We ran r2SCAN on the Cs_Ba defect in hexagonal BaSi2 (P6/mmm) (x_Cs = 12.5%) and found that its electronic density of states near the Fermi level (within about 0.4 eV) is 0.490 states/eV per atom. When the Ge_Sn⁰ defect in tetragonal AgSn2GeAs4 (I-42m) (calculated in a cell of 32 atoms) is calculated with PBEsol, the electronic density of states near the Fermi level (within about 0.4 eV) is 0.361 states/eV per atom. When a neutral W vacancy in Nb6WRh (Pm-3) (32-atom cell) is calculated with r²SCAN+SOC, the electronic density of states near the Fermi level (within about 0.4 eV) is 0.995 states/eV per atom. We ran r2SCAN on a substitutional vanadium impurity at the aluminum site in B8 AlAs (1/36 substitution) (remark: doubtful) and found that its electronic density of states near the Fermi level (within about 0.4 eV) is 0.230 states/eV per atom. We ran HISS on monoclinic Hf2NiAs (P21/m) and found that its electronic density of states near the Fermi level (within about 0.4 eV) is 0.406 states/eV per atom. When a neutral B interstitial in Sc5Ir6Sn (C2/m) (24-atom cell) is calculated with PBEsol, the electronic density of states near the Fermi level (within about 0.4 eV) is 0.357 states/eV per atom. We ran TASK on the N_i⁰ defect in tetragonal Hf4TiCN4 (I4/m) (calculated in a cell of 30 atoms) and found that its electronic density of states near the Fermi level (within about 0.4 eV) is 0.300 states/eV per atom. We ran r²SCAN+rVV10 on the Ta_Ti⁰ defect in orthorhombic TiTaIr2Co4 (Pmm2) (calculated in a cell of 32 atoms) and found that its electronic density of states near the Fermi level (within about 0.4 eV) is 0.784 states/eV per atom. We ran r²SCAN+rVV10 on the Ag_Pt defect in tetragonal PtPd4InGe (P4/mmm) (1/4 substitution) and found that its electronic density of states near the Fermi level (within about 0.4 eV) is 0.298 states/eV per atom. When the Cd_Ga defect in orthorhombic Ti4GaN2 (Cmcm) (1/6 substitution) is calculated with HSE06, the electronic density of states near the Fermi level (within about 0.4 eV) is 0.334 states/eV per atom. We ran PBEsol on SrCaPt6Ga4 (P6/mmm) (remark: doubtful) and found that its electronic density of states near the Fermi level (within about 0.4 eV) is 0.244 states/eV per atom. We ran rev-vdW-DF2 on the Sc_Hf defect (15-fold site) in monoclinic Hf5AlSn2 (C2/c) (1/20 substitution) and found that its electronic density of states near the Fermi level (within about 0.4 eV) is 0.834 states/eV per atom. When the Ir_In⁰ defect in tetragonal Sr2Ir2InSi (P4mm) (calculated in a cell of 24 atoms) is calculated with PBEsol (remark: doubtful: the average over energy may be far from the value at the Fermi level itself, and can even change the other way), the electronic density of states near the Fermi level (within about 0.4 eV) is 0.464 states/eV per atom. We ran HSE06 on trigonal Sc3NiGa3Si2 (P31m) and found that its electronic density of states near the Fermi level (within about 0.4 eV) is 0.347 states/eV per atom. When the Va_Zr⁰ defect in cubic HfZr3P4 (Pm-3m) (calculated in a cell of 32 atoms) is calculated with TASK, the electronic density of states near the Fermi level (within about 0.4 eV) is 0.397 states/eV per atom. We ran HSE06 on the Cl_O defect in cubic Ra2ScPtO6 (Fm-3m) (1/24 substitution) (remark: doubtful: the cells may be in different spin or electronic states, so their differences needn't come from the stated change) and found that its electronic density of states near the Fermi level (within about 0.4 eV) is 0.378 states/eV per atom. We ran r²SCAN+rVV10+SOC on tetragonal AgCu2TiS4 (I-42m) and found that its electronic density of states near the Fermi level (within about 0.4 eV) is 0.653 states/eV per atom. When the In_B defect in tetragonal Ni2B (I4/mcm) (1/8 substitution) is calculated with HSE06, the electronic density of states near the Fermi level (within about 0.4 eV) is 0.386 states/eV per atom. We ran WC on the Mg_Mn defect in tetragonal MnAu4Al2 (I4/mmm) (1/4 substitution) and found that its electronic density of states near the Fermi level (within about 0.4 eV) is 0.383 states/eV per atom, its spin polarization near E_F is -6.19 %, its total magnetic moment per cell is 3.825 μ_B and its highest spin magnetic moment among all atomic sites is 3.644 μ_B. When the Ti_Ta defect in tetragonal Ta2Nb2Ru (I4/mmm) (1/10 substitution) is calculated with PBEsol, the electronic density of states near the Fermi level (within about 0.4 eV) is 0.660 states/eV per atom. We ran LDA on tetragonal Y2AgZn4Al3 (P-4m2) (remark: doubtful) and found that its electronic density of states near the Fermi level (within about 0.4 eV) is 0.391 states/eV per atom. We ran BEEF-vdW on the Sn_Ge defect (site 3 of 3) in orthorhombic Sr2Pt3ZnGe4 (C222) (1/12 substitution) and found that its electronic density of states near the Fermi level (within about 0.4 eV) is 0.420 states/eV per atom. We ran r2SCAN on the Ga_Sn defect in trigonal Pd2AuSnSb (P3m1) (1/6 substitution) and found that its electronic density of states near the Fermi level (within about 0.4 eV) is 0.355 states/eV per atom. We ran r²SCAN+SOC on Nb2V3Al (R-3m) and found that its electronic density of states near the Fermi level (within about 0.4 eV) is 1.048 states/eV per atom.